First-principles data

## tetragonal MgCu2SnSe4 in #111
optPBE-vdW results
remark: doubtful: the average over energy may be far from the value at the Fermi level itself, and can even change the other way
DOS within ~0.4 eV of EF: 0.252 states/eV per atom

## rhombohedral ZnReF6 in #148
r2SCAN results
a-axis lattice constant: 5.080 angstrom
cell length c: 13.92 angstrom
density: 5.853 g/cm^3
average nearest-neighbor distance ⟨dNN⟩: 1.968 angstrom
shortest interatomic distance d_min: 1.961 angstrom

## tetragonal CsBr2(110) in #139, t_film = 13.8 Å
r2SCAN results
computed minimum vertical band gap: 2.202 eV

## tetragonal Ti8Nb in #139
r2SCAN+SOC results
DOS within ~0.2 eV of EF: 1.513 states/eV per atom

## rhombohedral Ta3V3Si2 in #155
r2SCAN results
DOS within ~0.4 eV of EF: 1.072 states/eV per atom
Hill-averaged shear modulus GH: 67.84 GPa
Hill Young's modulus EH: 183.0 GPa
excess enthalpy over a mechanical mixture of Pm-3n V3Si and Pm-3n Ta3Si: 33.52 meV/atom
Poisson's ratio (Voigt–Reuss–Hill average): 0.349
polycrystalline longitudinal elastic wave velocity vl: 5.254 km s⁻¹

## monoclinic SnPt3S8 in #10
LDA results
remark: doubtful: it includes the strain energy of another functional's geometry
formation energy from the elements: -0.54 eV atom⁻¹

## orthorhombic ZrGeSiN4 in #24, bismuth at the germanium position, site fraction 1/4
r2SCAN results
remark: doubtful
cell spin magnetic moment: 0.500 μB
largest on-site spin moment: 0.116 μB

## monoclinic Ca2ZrSnS6(010) in #14, t_film = 3.5 Å
r2SCAN results
conduction band minimum below the vacuum level: 4.36 eV

## NbRh in Pmma, Cd substituting for Rh (site 1 of 2), 1 in 12
r2SCAN results
DOS within ~0.4 eV of EF: 0.827 states/eV per atom

## tetragonal In10Sn4Bi in #87, silver at the indium position (8-fold site), site fraction 1/20
OFR2 results
remark: doubtful: it includes the strain energy of another functional's geometry
substitution energy E_sub: 0.11 eV

## Sb2SeS2, nanosheet
LDA results
hole conductivity effective mass (directional harmonic mean): 0.650 m_e

## orthorhombic InGeI3 in #63, neutral iodine vacancy defect (site 2 of 2), supercell of 30 atoms
AM05 results
remark: doubtful: the moment doesn't fit the electron count, so bands are partly filled on this k-mesh
cell spin magnetic moment: 0.500 μB
largest on-site spin moment: 0.032 μB

## orthorhombic WRh2(010) in #62, t_film = 8.7 Å
PBEsol results
workfunction: 5.13 eV

## monoclinic Na4GaI5(010) in #12, t_film = 9.1 Å
HISS results
computed electronic band gap: 4.03 eV

## orthorhombic platinum silicide
rev-vdW-DF2 results
DOS within ~0.4 eV of EF: 0.241 states/eV per atom

## monoclinic Sc4SbTeS2 in #10
PBEsol results
computed electronic band gap: 0.00 eV